Task: estimate the rev-vdW-DF2//r2SCAN+rVV10 result for the etch reaction AlF3(s) + TMEDA(g) → AlF3(TMEDA)(g) (TMEDA = tetramethylethylenediamine) of AlF₃ (bulk) [R-3c] (remark: only r2SCAN+rVV10 has a lab check's verdict).
Answer: net reaction energy per atom removed 0.84 eV

Task: estimate the ωB97M-V//r2SCAN+rVV10 result for the reaction Zn* + 2 F* + 2 Hacac(g) → Zn vacancy + Zn(acac)2(g) + 2 HF(g) at a top Zn atom (originally bonded to 4 F and 1 O) on fluorinated wurtzite ZnO(101̄0) with 11.9 F/nm² (1.34 nm² supercell) (remark: r2SCAN+rVV10 missed its lab check on which materials etch; the surface is metastable, as it has a lower form).
Answer: net reaction energy per atom removed 1.51 eV